Calculated properties

compound  space group  functional  remark  result
V5Te4  C2/m  r2SCAN meta-GGA  -  V/N 22.4 Å3/atom
Bi4 O9 Pm2  C2/m  r2SCAN meta-GGA  -  E_f -2.07 eV atom⁻¹
As1 Cd1 Cs1  P6̄m2  HSEsol  -  calculated Eg^dir 0.55 eV; ρ_calc 5.24 g/cm³; formation energy ΔEcp relative to the most competing phases 43 meV atom⁻¹
double perovskite Sr₂MnTeO₆  P2₁/c  r²SCAN+U  -  calculated Eg^dir 1.78 eV
Tm2Pd3Si5  Ibam  DFT (PBE)  -  ρ_calc 7.85 g/cm³; D(EF) 0.26 per eV per atom
Fe2 O5 Sr2  Pnma  a study of an altermagnet's splitting in HSE06 (with r²SCAN+U's k-mesh correction)  from a coarse k-mesh  average altermagnetic splitting ⟨ΔE⟩ from HSE06 0.012 eV
N2 O1 S2 Zr3  R3̄m  r²SCAN+rVV10  -  ρ_calc 5.16 g/cm³; formation energy ΔEcp relative to the most competing phases 43 meV atom⁻¹; atomization energy per atom 6.86 eV atom⁻¹
C6 Sb2 Se5 Sr2  R3̄m  r²SCAN+rVV10  -  V/N 21.6 Å3/atom